compound; case; method; remark; ν_O-H (harmonic) [1/cm]; O-H bond length [Å]; QB(H) [e]
H interstitial in low-density amorphous InGaZnO4 (5.53 g/cm³); charge +1, as a hydroxyl whose O is bonded to Zn at 2.03 Å, Zn at 2.05 Å, In at 2.47 Å, with the next O 2.88 Å from H; r²SCAN; "a learned potential made the glass; this method's wavenumbers just missed their lab check"; 3730; 0.968; 0.57